Simulation summary

When FeB (Cmcm) is calculated with r²SCAN, the absorption of a small sphere in water (400 to 700 nm) is 16 μm²/μm³ and the absorption of a small sphere in water (700 to 1350 nm) is 6.7 μm²/μm³.
We ran r²SCAN on the Mg-Ru-Zn compound Mg6RuZn12 (No. 148) and found that its absorption of a small sphere in water (400 to 700 nm) is 11 μm²/μm³ and its absorption of a small sphere in water (700 to 1350 nm) is 2.7 μm²/μm³.
When ordered Hf0.5Ti1.5Rh (No. 99) is calculated with r²SCAN, the absorption of a small sphere in water (400 to 700 nm) is 12 μm²/μm³ and the absorption of a small sphere in water (700 to 1350 nm) is 4.1 μm²/μm³.
When SrMgAu2Ge (Imm2) is calculated with r²SCAN, the absorption of a small sphere in water (400 to 700 nm) is 22 μm²/μm³ and the absorption of a small sphere in water (700 to 1350 nm) is 7.6 μm²/μm³.
When the La-Co-Ag compound La3CoAg (No. 12) is calculated with r²SCAN, the absorption of a small sphere in water (400 to 700 nm) is 17 μm²/μm³ and the absorption of a small sphere in water (700 to 1350 nm) is 4.6 μm²/μm³.
When the Sc-Pt compound ScPt5 (No. 189) is calculated with r²SCAN, the absorption of a small sphere in water (400 to 700 nm) is 15 μm²/μm³ and the absorption of a small sphere in water (700 to 1350 nm) is 4.3 μm²/μm³.
When ordered LaSb0.25As0.75 (No. 47) is calculated with r²SCAN+rVV10, the absorption of a small sphere in water (400 to 700 nm) is 10 μm²/μm³ and the absorption of a small sphere in water (700 to 1350 nm) is 4.7 μm²/μm³.
We ran r²SCAN on ordered Hf0.5Zr0.5Ga3 (No. 123) and found that its absorption of a small sphere in water (400 to 700 nm) is 14 μm²/μm³ and its absorption of a small sphere in water (700 to 1350 nm) is 3.1 μm²/μm³.
We ran r²SCAN on Ta2BC (No. 63) and found that its absorption of a small sphere in water (400 to 700 nm) is 11 μm²/μm³ and its absorption of a small sphere in water (700 to 1350 nm) is 7.7 μm²/μm³.
We ran r²SCAN on C15 HfZn2 (No. 227) and found that its absorption of a small sphere in water (400 to 700 nm) is 21 μm²/μm³ and its absorption of a small sphere in water (700 to 1350 nm) is 4.8 μm²/μm³.
We ran r²SCAN+rVV10 on AuAsSe (No. 8) and found that its absorption of a small sphere in water (400 to 700 nm) is 14 μm²/μm³ and its absorption of a small sphere in water (700 to 1350 nm) is 3.6 μm²/μm³.
We ran r²SCAN on BaGaAsF (No. 129) and found that its absorption of a small sphere in water (400 to 700 nm) is 15 μm²/μm³ and its absorption of a small sphere in water (700 to 1350 nm) is 11 μm²/μm³.
We ran r²SCAN on the Hf-Ti-Pt compound Hf2TiPt9 (No. 123) and found that its absorption of a small sphere in water (400 to 700 nm) is 6.8 μm²/μm³ and its absorption of a small sphere in water (700 to 1350 nm) is 1.9 μm²/μm³.
We ran r²SCAN on the Ti-Ir-Ga compound TiIr2Ga2 (No. 59) and found that its absorption of a small sphere in water (400 to 700 nm) is 11 μm²/μm³ and its absorption of a small sphere in water (700 to 1350 nm) is 4.9 μm²/μm³.
We ran r²SCAN on strontium lanthanum silicide (SrLaSi3) (No. 63) and found that its absorption of a small sphere in water (400 to 700 nm) is 16 μm²/μm³ and its absorption of a small sphere in water (700 to 1350 nm) is 7.3 μm²/μm³.
We ran r²SCAN on Ca5Pb3 (P63/mcm) and found that its absorption of a small sphere in water (400 to 700 nm) is 19 μm²/μm³ and its absorption of a small sphere in water (700 to 1350 nm) is 5.8 μm²/μm³.
We ran r²SCAN on the La-Ti-Co compound LaTi2Co2 (No. 139) and found that its absorption of a small sphere in water (400 to 700 nm) is 12 μm²/μm³ and its absorption of a small sphere in water (700 to 1350 nm) is 4.3 μm²/μm³.
When Sr3Pd2Au9 (Immm) is calculated with r²SCAN, the absorption of a small sphere in water (400 to 700 nm) is 22 μm²/μm³ and the absorption of a small sphere in water (700 to 1350 nm) is 6.6 μm²/μm³.
We ran r²SCAN on the Sc-Ir-In compound Sc3Ir2In3 (No. 189) and found that its absorption of a small sphere in water (400 to 700 nm) is 17 μm²/μm³ and its absorption of a small sphere in water (700 to 1350 nm) is 5.2 μm²/μm³.
We ran r²SCAN on Zr5N6 (C2/m) and found that its absorption of a small sphere in water (400 to 700 nm) is 12 μm²/μm³ and its absorption of a small sphere in water (700 to 1350 nm) is 24 μm²/μm³.
When CuAgZn (Imm2) is calculated with r²SCAN, the absorption of a small sphere in water (400 to 700 nm) is 35 μm²/μm³ and the absorption of a small sphere in water (700 to 1350 nm) is 0.85 μm²/μm³.
We ran r²SCAN on Ti2Ni2PtCuAl2 (P-4m2) and found that its absorption of a small sphere in water (400 to 700 nm) is 12 μm²/μm³ and its absorption of a small sphere in water (700 to 1350 nm) is 7.7 μm²/μm³.
We ran r²SCAN on the Ca-Ag-Zn-Al compound Ca2AgZn4Al3 (No. 115) and found that its absorption of a small sphere in water (400 to 700 nm) is 21 μm²/μm³ and its absorption of a small sphere in water (700 to 1350 nm) is 4.3 μm²/μm³.
We ran r²SCAN on the Pd-Cu-In compound Pd6CuIn5 (No. 71) and found that its absorption of a small sphere in water (400 to 700 nm) is 32 μm²/μm³ and its absorption of a small sphere in water (700 to 1350 nm) is 2.6 μm²/μm³.
When the Tl-Pb compound Tl2Pb7 (No. 162) is calculated with r²SCAN, the absorption of a small sphere in water (400 to 700 nm) is 9.4 μm²/μm³ and the absorption of a small sphere in water (700 to 1350 nm) is 3.2 μm²/μm³.
We ran r²SCAN on aluminum chromium selenide (AlCr2Se4) (No. 227) and found that its absorption of a small sphere in water (400 to 700 nm) is 8.8 μm²/μm³ and its absorption of a small sphere in water (700 to 1350 nm) is 11 μm²/μm³.
We ran r²SCAN on the La-Pd-Pt compound LaPd2Pt3 (No. 191) and found that its absorption of a small sphere in water (400 to 700 nm) is 14 μm²/μm³ and its absorption of a small sphere in water (700 to 1350 nm) is 4.3 μm²/μm³.
When titanium rhodium telluride (Ti6RhTe2) (No. 189) is calculated with r²SCAN, the absorption of a small sphere in water (400 to 700 nm) is 13 μm²/μm³ and the absorption of a small sphere in water (700 to 1350 nm) is 3.9 μm²/μm³.
We ran r²SCAN on the Ru-Al compound RuAl2 (No. 139) and found that its absorption of a small sphere in water (400 to 700 nm) is 4.2 μm²/μm³ and its absorption of a small sphere in water (700 to 1350 nm) is 1.4 μm²/μm³.
When the Sc-Hf-Ga compound ScHfGa2 (No. 123) is calculated with r²SCAN, the absorption of a small sphere in water (400 to 700 nm) is 13 μm²/μm³ and the absorption of a small sphere in water (700 to 1350 nm) is 7.1 μm²/μm³.
When V8Al4C3N (No. 164) is calculated with r²SCAN, the absorption of a small sphere in water (400 to 700 nm) is 11 μm²/μm³ and the absorption of a small sphere in water (700 to 1350 nm) is 6.7 μm²/μm³.
We ran r²SCAN on the Sr-Mg-Cu compound SrMg2Cu2 (No. 12) and found that its absorption of a small sphere in water (400 to 700 nm) is 33 μm²/μm³ and its absorption of a small sphere in water (700 to 1350 nm) is 3.4 μm²/μm³.